Computed values

Formula & System & Functional & Remark & C_Q (e²qQ/h) of ¹⁷O [MHz] \\
\hline
non-crystalline In–Ga–Zn oxide with [In]:[Ga]:[Zn] = 3:2:1 & O atom (bonded to 2 In and 1 Ga; 2.48 Å from the defect) at an O vacancy holding two H (charge 0; as two H on metals; the missing O was bonded to 3 In and 1 Ga; nearest metals In at 2.1 Å, Ga at 2.2 Å, In at 2.4 Å, In at 2.4 Å and Ga at 3.7 Å) & HSE06 on r2SCAN geometries & such values missed their lab check; a learned potential made the glass & 5.24 \\